Computed values

compound, space group, case, functional, remark, electron band mass [m₀]
MgCd₃STe₃, P3m1, -, DFT-LDA, -, 0.08
Ag₃Zn₆Ga₂BO₁₂, I222, -, GAM, -, 0.22
Cd2ZnS2Te, Imm2, -, DFT (PBEsol), -, 0.09
CsKNaI3, C2/m, -, SOGGA, -, 0.32
Pb₂GeBr₆, P3̄1m, "atomically thin sheet, 2 layers", hybrid DFT (HSE06), -, 0.32
Be₂Mg₄TeSe₂S₃, Cm, -, r2SCAN+D4, -, 0.29
MgZnGa4Se6Te2, C2, -, DFT (PBEsol), -, 0.14
Cs₂MgZnTl₂F₈, Amm2, -, DFT-LDA, -, 0.66
Lu₃Te₂SeH₃, R32, -, PBEsol+D3(BJ), doubtful, 0.21
Cu₂SiSeTe₂, Cmc2₁, -, BEEF-vdW, doubtful, 0.45
Cs₄HF₂Br, Pmmm, -, hybrid DFT (HSE06), -, 0.63
ordered Si₀.₂₅Ge₀.₇₅S₂, I4̄2m, -, HSE06+D3(BJ), -, 0.33
HfSeH₂, R3̄m, -, HSE12s+SOC, -, 0.46
Cs₂KNaAu₂As₂, Pm, -, DFT (PBEsol), -, 0.41
TlNbOBr₄, C2, -, optB88-vdW, -, 0.89
Cs₂ThI₄Br₂, I4/mmm, -, hybrid DFT (HSE06), -, 0.98
CuTeSeCl, P2₁/c, "atomically thin sheet, 3 layers", rVV10, doubtful, 1.55
CuAg₃Bi₂O₆, Pc, -, AM05, -, 1.71
Hf₄Fe₂PdPtSb₄, I4̄, -, DFT (PBEsol), -, 1.39
KTlHgSnTe₄, I222, -, hybrid DFT (HSE06), -, 0.25
CuIrS₂, C2/m, -, DFT-LDA, doubtful, 0.38
CsIBr, Cm, -, WC, doubtful, 1.00
Ge₂SnSiO₈, P1̄, -, WC, -, 0.25
Pd₂SiGeSe₆, Cm, -, rev-vdW-DF2, -, 0.31